Calculated properties

Crystal, Case, Method, Remark, Result
"AlMe3 adsorbed on hydroxylated rutile SnO2(110), with 4.7 terminal OH and 4.7 bridging OH per nm²", "adsorbed without dissociation, 0.78/nm²", ωB97M-V//r2SCAN+rVV10, "not checked against measurements; depends on the slab's thickness; at best metastable, as a reacted form is lower in r2SCAN+rVV10", ΔE_ads relative to ½ Al2(CH3)6(g) -0.83 eV
"AlMe2Cl adsorbed on hydroxylated wurtzite ZnO(0001), with 5.6 bridging OH per nm²", "adsorbed without dissociation, 0.92/nm²", ωB97M-V//r2SCAN+rVV10, "not checked against measurements; the slab has an unscreened polarization field; at best metastable, as a reacted form is lower in r2SCAN+rVV10; a bond of the surface opens", Ead with ½ E([AlMe2Cl]2) as the gas-phase reference -2.45 eV
AlCl3 on the GaN(0001) surface with three F atoms per four top-layer Ga, "adsorbed without dissociation, 0.95/nm²", rev-vdW-DF2//r2SCAN+rVV10, "not checked against measurements; partly dissociated, with a bond stretched by over 18%; the slab has an unscreened polarization field; at best metastable, as a reacted form is lower in r2SCAN+rVV10; a bond of the surface opens", adsorption energy relative to ½ Al2Cl6 -2.48 eV
one He atom on free-standing graphene with a Stone-Wales defect, -, rev-vdW-DF2 on r2SCAN+rVV10 geometries, r2SCAN+rVV10 missed its lab check on the few such cases measured, physisorption energy E_phys (negative if exothermic) -0.023 eV
AlCl3 on the bare (110) surface of rutile TiO2, "adsorbed without dissociation, 0.87/nm²", rev-vdW-DF2//r2SCAN+rVV10, not checked against measurements; depends on the slab's thickness, adsorption energy relative to ½ Al2Cl6 -1.61 eV
"one O2 molecule on free-standing single-layer graphene with one O-substituted nanopore (six C atoms of one ring removed, 6 edge C → O)", -, HSE06-D3(BJ) on r2SCAN+rVV10 geometries, r2SCAN+rVV10 missed its lab check on the few such cases measured, "adsorption energy (in its physisorption well on the way out, negative if bound) -0.096 eV; adsorption energy (in its physisorption well on the way in, negative if bound) -0.075 eV; energy at the minimum within the aperture relative to the separated gas and sheet -0.095 eV"
AlCl3 on a Si(100)-(2×1) slab whose dimer atoms each carry one Br, "adsorbed without dissociation, 0.85/nm²", rev-vdW-DF2//r2SCAN+rVV10, not checked against measurements, adsorption energy relative to ½ Al2Cl6 0.17 eV
"BH3 adsorbed on bare NiSi(010), in the setting Pnma, whose b is the shortest axis", "coverage 0.89 per nm², intact", RPBE, "not checked against measurements; the thin slab distorts; the surface is metastable, as it has a lower form", adsorption energy relative to ½ B2H6 -0.42 eV
"AlMe3 adsorbed on chlorinated monoclinic HfO2(-111), with 2.3 terminal Cl and 6.9 bridging Cl per nm²", "adsorbed without dissociation, 0.76/nm²", HSE06-D3//r2SCAN+rVV10, not checked against measurements, ΔE_ads relative to ½ Al2(CH3)6(g) -0.21 eV
atomic H on the Al-terminated Al3Ti(110) surface, "1.4 H atoms/nm², most stable site", RPBE on rescaled rev-vdW-DF2 geometries, the same calculation in rev-vdW-DF2 missed its lab check on pure metals, adsorption energy per H atom with respect to H2 gas (negative when exothermic) 0.01 eV
AlMe2Cl adsorbed on α-cristobalite SiO2(101) with 4.9 NH2 per nm², "adsorbed without dissociation, 0.61/nm²", HSE06-D3//r2SCAN+rVV10, "not checked against measurements; the surface is metastable, as it has a lower form", Ead with ½ E([AlMe2Cl]2) as the gas-phase reference -1.15 eV
"unpassivated, adsorbate-free Ge(001) surface, 2×1", "reaction As4(g) → As4* (adsorption of a growth species), A = 2.56 nm² per surface cell", r2SCAN+rVV10, not checked against measurements, adsorbate binding energy Eb (negative if bound) -1.40 eV